Calculated properties

formula & space group & case & theory & remark & ΔE_sub [eV] \\
\hline
ordered Ti2CGe0.5Sn0.5 & #187 & In on the Sn site, 1 in 4 & DFT-PBEsol & - & 0.13 \\
CoCr2O4 & I41/amd & Ga substituting for Co, 1 in 4 & DFT-r2SCAN & - & -0.07 \\
Ti3Ga5 & Pmmm & Mn substituting for Ti (next to 8 Ga and 4 Ti), 1 in 12 & r2SCAN+rVV10 & doubtful: it includes the strain energy of another functional's geometry & 0.79 \\
β-CaB2H8 & #84 & Ba on the Ca site, 1 in 4 & OFR2 & - & -0.36 \\